## HfO2:Ce (Pca2₁, Ce on 3.12% of cation sites), no applied stress, random alloy modelled by one Hf31CeO64 SQS, single-domain, axis convention: 1 the longest axis, 3 parallel to P on the fluorite-referenced branch
HSE06 results
remark: not checked against measurements
piezoelectric tensor component d33: -1.8 pm/V
piezoelectric tensor component d31: -3.8 pm/V
piezoelectric tensor component d32: -1.5 pm/V
piezoelectric tensor component d15: -3.3 pm/V
piezoelectric tensor component d24: 5.5 pm/V
thin-film piezoelectric coefficient d33,f along c, substrate-clamped: -3.25 pm/V

## the reaction Ta((CH3)3CN)(N(CH3)2)2* → Ta((CH3)3CN)(N(CH3)2)* + N(CH3)2* on Si-terminated TaSi2(10-12)
optB88-vdW//rev-vdW-DF2 results
remark: the same calculation in rev-vdW-DF2 missed its lab check; the barrier may be too low, as DFT didn't follow the whole path
activation energy from the adsorbed reactant: 0.04 eV

## monoclinic (P21/c) HfO2 with Ca on 3.12% of the cation sites and compensating vacancies on 1.56% of the O sites, clamped to the polar phase's (001) plane at +1% biaxial strain, in its own lowest orientation, one quasi-random Hf31CaO63 cell
r2SCAN+rVV10 results
remark: not checked against measurements
relative energy with respect to the ferroelectric Pca2_1 film: -36.5 meV per formula unit

## Cu substitutional at the Pt site of freestanding single-layer 1T-PtSe2
r2SCAN+rVV10 results
remark: such values missed their lab check
trap level Et − Ev (+/0): -0.09 eV
trap depth Ec − Et (+/0): 1.66 eV
defect level ε(+1/0) with respect to the vacuum level: -6.04 eV
trap level Et − Ev (0/−): 0.94 eV
trap depth Ec − Et (0/−): 0.63 eV
defect level ε(0/-1) with respect to the vacuum level: -5.01 eV

## scandium trialuminide (Al3Sc) (Pm-3m, no. 221), freestanding (110) thin film (t = 1.88 nm), conduction along [001] at 300 K, 13 layers of atoms, each face ending in aluminum
RPBE on rescaled r2SCAN geometries results
remark: not checked against measurements
width-normalised Sharvin conductance GSh/W: 12.5 G₀/nm
ballistic conductance per unit cross-sectional area: 0.509 ×10¹⁵ S/m²
bulk-normalized ballistic conductance per area: 0.887
electrical conductivity normalized to the bulk value for the same constant relaxation time: 0.593

## alpha-quartz silicon(IV) oxide (P3_221, no. 154), complex of a phosphorus substitutional on silicon and a nitrogen substitutional on oxygen (P_Si–N_O), charge +1, spin 1/2, about C1 symmetry, nucleus: O with 1 P at 1.53 Å and 1 Si at 1.67 Å, 2.52 Å from the atom with the most spin
HSE06 results
¹⁷O principal hyperfine coupling constant (smallest in magnitude): -8.57 MHz
principal component of A(¹⁷O) with the second-largest magnitude: -8.74 MHz
oxygen-17 hyperfine interaction tensor eigenvalue farthest from zero: -31.6 MHz
core-polarization contribution to the ¹⁷O isotropic hyperfine coupling constant: 5.71 MHz

## otherwise Cl-saturated Si(001)(2×1), reaction H* + H* → H2(g) (recombinative desorption) at the two atoms of one dimer (Si-H and Ge-H), surface cell area 2.36 nm²
r2SCAN+rVV10 results
remark: other bonds change too; the surface rearranged as it relaxed
d(H–H) at the TS (bond formed): 1.04 Å
transition-state interatomic distance of the Si–H bond broken in the reaction: 1.64 Å
transition-state interatomic distance of the Ge–H bond broken in the reaction: 2.10 Å
lower bound on the imaginary mode frequency at the first-order saddle point: 984 cm^-1

## vacant O site near the boundary between non-crystalline Al2O3 and non-crystalline SiO2, interface 1, depth 4.4 Å into a-Al2O3, 3 aluminum neighbors
HISS results
remark: one site in one model; the glass itself may hold the carrier; the same calculation in HSE06 missed its lab check
(0/-2) charge transition level above the VBM of amorphous Al2O3: 6.14 eV

## V_O-2H complex in a-InGaZnO with In:Ga:Zn = 3:1:1
HSE06 results
remark: a learned potential made the glass; not checked against measurements; a larger cell would probably lower r2SCAN's barrier at most sites
std. dev. over sites of the lowest activation energy Ea for forming H2 from two metal–hydrogen bonds in one step (charge 0): 0.22 eV

## clean Ge(001)-(2×1), reaction SiHCl3(g) → SiHCl2* + Cl* (dissociative adsorption; the two halves go to the two atoms of one dimer) at whichever two nearby dimer atoms give the lowest path (bare Ge and bare Ge), surface cell area 2.56 nm²
rev-vdW-DF2//r2SCAN+rVV10 results
remark: r2SCAN+rVV10 missed its lab check on barriers
transition-state energy relative to the adsorbed state: 0.42 eV
transition-state energy relative to the separated reactants: 0.04 eV
reverse barrier: 1.39 eV
overall activation energy, largest rise from any state to a later one: 0.42 eV

## one Mg atom on free-standing monolayer 1T-TiS2 with one S vacancy in the upper face
HSE06+rVV10 on r2SCAN+rVV10 geometries results
remark: the same calculation in r2SCAN+rVV10 missed its lab check
transition-state energy relative to the isolated atom, for passage through the sheet: -0.27 eV
transition-state energy for passing through the sheet, relative to an adatom on the pristine sheet: 2.07 eV

## gas-phase reaction YI3 + H2O → YI2(OH) + HI
PBE0-D3(BJ) results
remark: not checked against measurements; the saddle lies below the separated products; the reactants first form a complex; the barrier from the reactants' complex may be much higher
apparent enthalpy barrier of the single step at 298 K, relative to infinitely separated reactants: -17.5 kJ/mol
Eyring activation entropy of one step at 298 K and 1 bar, with separated reactants as reference: -125 J/(mol K)

## thiophene adsorbed on bare TiN(100), 0.86 intact molecules per nm²
rev-vdW-DF2 results
remark: the same calculation in r2SCAN+rVV10 missed its lab check
E_slab+ads − E_slab − E_ads,free: -0.90 eV

## Mn substitutional at the Hf site of freestanding single-layer 1T-HfS2
r2SCAN+rVV10 results
remark: the carrier is lower when delocalised; one charge is never the lowest in HSE06 (negative U); such values missed their lab check
trap level Et − Ev (2+/+): 0.17 eV
trap depth Ec − Et (2+/+): 1.45 eV
defect level ε(+2/+1) with respect to the vacuum level: -6.53 eV
trap level Et − Ev (+/0): -1.26 eV
trap depth Ec − Et (+/0): 2.89 eV
defect level ε(+1/0) with respect to the vacuum level: -7.97 eV

## single N2 molecule on freestanding graphene with a pore formed by removing one six-carbon ring and substituting O for the 6 edge atoms
transition-state theory on rev-vdW-DF2 on r2SCAN+rVV10 geometries results
remark: not checked against measurements; rough, by a factor of ten or more; no tunnelling
log10 of the permeation rate per pore in s⁻¹ from the gas at 1 bar and 25 °C: 1.9
log10 of the permeation rate per pore in s⁻¹ from the gas at 1 bar and 400 °C: 4.0

## gas-phase reaction TiCp2HMe → TiCp2 + CH4
transition-state theory on CCSD(T)//PBE0-D3(BJ) results
remark: not checked against measurements; the products need a change of spin
decadic logarithm of k∞ in s⁻¹ at a temperature of 200 °C: 5.0
decadic logarithm of k∞ in s⁻¹ at a temperature of 300 °C: 6.3
decadic logarithm of k∞ in s⁻¹ at a temperature of 400 °C: 7.3

## W on Ga's site with added H near the interface of amorphous Al2O3 on amorphous InGa3Zn2O8, 0.6 Å into the amorphous InGa3Zn2O8 from interface 1
HSE06 results
remark: one site in one model; includes a wider rearrangement of the stack; the passivant doesn't stay bonded at the defect; an unsure charge correction; not checked against measurements
ΔE of the passivation reaction with H2 molecules as reference, EF = midgap of a-InGa3Zn2O8 (ΔE < 0 exothermic): -3.56 eV

## Si3Ge (P-4m2) with a substitutional In concentration of 2.5×10²⁰/cm³ (2.08% of Ge lattice sites), long-range-ordered alloy, regularly spaced neutral dopants, constrained to the pristine r2SCAN cell, no SO coupling
r2SCAN results
remark: the same calculation in HSE06 missed its lab check
calculated change in the gap between the host-like VBM and CBM on doping: -0.076 eV

## interfacial Nb at coincident Mo(110)/TiN(001), most stable site, solute coverage 1 atom per 0.84 nm², 12:10 coincidence cell, 26.2° rotation, TiN strained -1.9% and -4.1%
r2SCAN results
remark: an idealized interface, with no sites tried inside the TiN
distance between the niobium solute and its closest nitrogen neighbor: 2.25 Å
distance between the niobium solute and its closest molybdenum neighbor: 2.59 Å
distance between the niobium solute and its closest titanium neighbor: 2.84 Å
QTAIM charge of the Nb solute: 0.72 e
Nb solute Voronoi volume: 17.3 Å³

## gas-phase reaction B(NMe2)(OiPr)2 → B(OiPr)2 + NMe2
a collision-limit estimate on ωB97M(2)//PBE0-D3(BJ) results
remark: not checked against measurements
log10 of an upper bound on the high-pressure rate constant in s⁻¹ at 200 °C: -32.0
log10 of an upper bound on the high-pressure rate constant in s⁻¹ at 300 °C: -22.8
log10 of an upper bound on the high-pressure rate constant in s⁻¹ at 400 °C: -16.4

## molybdenite (moly disulfide) (P6_3/mmc, no. 194), nitrogen substitutional on sulfur (N_S), 2H polytype, at the measured lattice, charge 0, C3v symmetry, local vibrational mode: the 3rd highest of 3, mostly of atoms other than the defect's N, in a phonon gap
RPBE results
remark: its lab check passed, but had no case like this
wave number within the harmonic approximation: 246 cm^-1

## Pt(110)-(1×2), with missing rows
RPBE results
E_vac − EF: 5.27 eV

## adsorbed C2H2 on Si-terminated Mo5Si3(110)
rev-vdW-DF2 results
remark: this method missed its lab check
chemisorption or physisorption energy (negative if bound): -2.72 eV
ΔEf [CH4(g)/H2(g) reference]: 1.78 eV

## gaseous RhCl(OH), name: chloro(hydroxo)rhodium
ωB97X-D3(BJ) results
Rh partial atomic charge (Hirshfeld): 0.49 e
Cl partial atomic charge (Hirshfeld): -0.28 e
sum of Hirshfeld atomic charges over the OH ligand: -0.21 e
integrated spin density on the Rh atom (Hirshfeld partitioning): 2.37
integrated spin density on the Cl atom (Hirshfeld partitioning): 0.27
spin population (Hirshfeld) of the hydroxido ligand: 0.36

## wurtzite Al0.67Sc0.33N with Ga on 16.7% of the cation sites, stress-free, one quasi-random Al24Sc16Ga8N48 cell
r2SCAN+rVV10 results
unit-cell parameter a: 3.270 Å
unit-cell parameter c: 5.049 Å

## nitrogen-on-oxygen substitutional defect in InGaZnO4 (amorphous), Fermi level at Ec, μ referenced to ½E[N2] and ½E[O2]
HSE06 results
remark: a learned potential made the glass; not checked against measurements, and a related check on crystals missed
site-to-site standard deviation of the formation energy in charge state +1: 0.42 eV
site-to-site standard deviation of the formation energy in charge state -1: 0.21 eV

## beta-Si3N4 (P63/m), interstitial Pt, charge -1, spin 1/2, about C3h symmetry, nucleus: Si with 4 N at 1.76 to 1.78 Å, 2.58 Å from the atom with the most spin, mean of 3 alike
HSE06 results
remark: this charge is never the stable one; the isotropic part lacks core polarization
²⁹Si A-tensor principal component of least magnitude: 0.82 MHz
intermediate-magnitude principal value of the ²⁹Si hyperfine tensor: 9.09 MHz
²⁹Si principal hyperfine coupling constant of largest magnitude: 9.21 MHz

## 4H-SiC (P63mc), P on C's site next to a vacancy of Si, on the hexagonal site of Si and the quasi-cubic site of C, net spin 0 μB at charge -1 and 1 μB at charge -2, in a metastable form at charge -2
HSE06 + one-dimensional multiphonon theory results
remark: the same atoms are lower as another defect; such values missed their lab check badly, and real capture can be far faster
electron capture cross section by direct multiphonon emission at room temperature for the defect in charge state -1: 8.6e-17 cm²
electron capture cross section by direct multiphonon emission at 150 K for the defect in charge state -1: 2.9e-17 cm²
electron capture cross section by direct multiphonon emission at 450 K for the defect in charge state -1: 1.3e-16 cm²
direct multiphonon electron capture coefficient at room temperature for the defect in charge state -1: 1.7e-09 cm³/s
activation energy of the electron capture cross-section near 300 K, charge state -1: 0.03 eV

## diplatinum silicide (Pt2Si) (I4/mmm, no. 139), chlorine interstitial (Cl_i)
r2SCAN results
remark: a host atom left its site as it relaxed; may depend on the cell's size
relaxation volume in a 216-site supercell: 25.1 Å³
separation between the defect atom and its nearest Si neighbour: 2.14 Å
QTAIM charge of the Cl defect atom: -0.62 e

## 180° domain wall of (100) orientation in Hf0.5Zr0.5O2 in its polar orthorhombic Pca2_1 structure, with the tetragonal pattern reversed and the polar layers shifted by half a cell, cations ordered in planes that alternate along c
r2SCAN+rVV10 results
remark: not checked against measurements; the cell's two walls differ
domain wall energy density: 820.5 mJ/m²
Em of the whole wall for one step, with O retained in its cation tetrahedron: 285.6 mJ/m²
E_crit for rigid DW motion (0 K, O remaining in its cation tetrahedron): 24 MV/cm

## gas-phase reaction AlMe2(NEtMe) → AlHMe2 + MeN=CHMe
r2SCAN-D4//PBE0-D3(BJ) results
remark: not checked against measurements; the saddle lies below the separated products
ΔH‡_298K for a single step: 126.3 kJ/mol

## Si(110) surface with each topmost Si atom bonded to one H atom, etch step (*Si)(*SiH)2SiH + HF(g) → (*SiH)2SiHF + *SiH (HF breaking the Si-Si back bond), 1.25 nm² supercell
HSE06-D3(BJ)//r2SCAN+rVV10 results
remark: r2SCAN+rVV10 missed its lab check on barriers
intrinsic activation barrier (referenced to the adsorbed reactants): 1.97 eV
transition-state energy relative to the separated reactants: 1.84 eV
reverse barrier: 2.27 eV